Simulation summary

CCSD(T)//ωB97X-D3(BJ) gives gaseous Se(NCO)2 (name: bis(isocyanato)selenium) (remark: not checked against measurements; an electronic state is unsure) an EA (vertical) of 0.14 eV. ωB97M-V//ωB97X-D3(BJ) predicts that gaseous LaF2 (name: lanthanum difluoride) (remark: not checked against measurements) has an EA (vertical) of 0.95 eV. r2SCAN-D4//ωB97X-D3(BJ) gives gaseous Cu(NH2)(acac) (name: (acetylacetonato)(amido)copper) (remark: not checked against measurements; the double hybrid and the other functionals disagree) an EA (vertical) of 0.66 eV, an adiabatic EA of 1.23 eV and an E(neutral) − E(anion) at the anion's equilibrium geometry of 2.19 eV. ωB97M-V//ωB97X-D3(BJ) predicts that gaseous VI (name: vanadium monoiodide) (remark: not checked against measurements; probably a little low, as the bonds to iodine come out too short) has an EA (vertical) of 1.19 eV. CCSD(T)//ωB97X-D3(BJ) predicts that gaseous VOF3 (name: trifluorooxovanadium) (remark: not checked against measurements; a large triples correction) has an EA (vertical) of 1.67 eV, an adiabatic EA of 2.62 eV and an E(neutral) − E(anion) at the anion's equilibrium geometry of 3.25 eV. B2GP-PLYP-D3(BJ)//ωB97X-D3(BJ) gives gaseous Nb(OMe)2 (name: dimethoxoniobium) (remark: not checked against measurements; spin-contaminated) an EA (vertical) of 0.35 eV, an adiabatic EA of 0.40 eV and an E(neutral) − E(anion) at the anion's equilibrium geometry of 0.40 eV. B2GP-PLYP-D3(BJ)//ωB97X-D3(BJ) gives gaseous MoO2F2 (name: difluorodioxomolybdenum) (remark: not checked against measurements) an EA (vertical) of 0.74 eV, an adiabatic EA of 1.85 eV and an E(neutral) − E(anion) at the anion's equilibrium geometry of 2.44 eV. B2GP-PLYP-D3(BJ)//ωB97X-D3(BJ) gives gaseous GeMe2I (name: iododimethylgermanium) (remark: not checked against measurements; probably a little low, as the bonds to iodine come out too short) an EA (vertical) of 1.31 eV and an E(neutral) − E(anion) at the anion's equilibrium geometry of 2.71 eV. B2GP-PLYP-D3(BJ)//ωB97X-D3(BJ) predicts that gaseous MoCl(OEt) (name: chloro(ethoxo)molybdenum) (remark: not checked against measurements; spin-contaminated) has an EA (vertical) of 0.72 eV. B2GP-PLYP-D3(BJ)//ωB97X-D3(BJ) predicts that gaseous Fe(CO)3 (name: tricarbonyliron) (remark: not checked against measurements; the double hybrid and the other functionals disagree; spin-contaminated) has an EA (vertical) of -0.25 eV. r2SCAN-D4//ωB97X-D3(BJ) gives gaseous GeMeI (name: iodo(methyl)germanium) (remark: not checked against measurements; probably a little low, as the bonds to iodine come out too short) an EA (vertical) of 1.18 eV and an E(neutral) − E(anion) at the anion's equilibrium geometry of 1.45 eV. B2GP-PLYP-D3(BJ)//ωB97X-D3(BJ) gives gaseous TaI4 (name: tantalum tetraiodide) (remark: not checked against measurements; probably a little low, as the bonds to iodine come out too short) an EA (vertical) of 1.94 eV and an E(neutral) − E(anion) at the anion's equilibrium geometry of 2.29 eV. PBE0-D3(BJ)//ωB97X-D3(BJ) gives gaseous VI2 (name: vanadium diiodide) (remark: not checked against measurements; probably a little low, as the bonds to iodine come out too short) an EA (vertical) of 1.95 eV and an E(neutral) − E(anion) at the anion's equilibrium geometry of 2.20 eV. B2GP-PLYP-D3(BJ)//ωB97X-D3(BJ) gives gaseous InFI2 (name: fluorodiiodoindium) (remark: not checked against measurements; probably a little low, as the bonds to iodine come out too short) an EA (vertical) of 1.22 eV and an E(neutral) − E(anion) at the anion's equilibrium geometry of 3.15 eV. PBE0-D3(BJ)//ωB97X-D3(BJ) predicts that gaseous SnFI3 (name: fluorotriiodotin) (remark: not checked against measurements; probably a little low, as the bonds to iodine come out too short) has an EA (vertical) of 1.75 eV and an E(neutral) − E(anion) at the anion's equilibrium geometry of 3.23 eV. B2GP-PLYP-D3(BJ)//ωB97X-D3(BJ) gives gaseous HfOI (name: iodooxohafnium) (remark: not checked against measurements; probably a little low, as the bonds to iodine come out too short) an EA (vertical) of 1.82 eV and an E(neutral) − E(anion) at the anion's equilibrium geometry of 1.99 eV.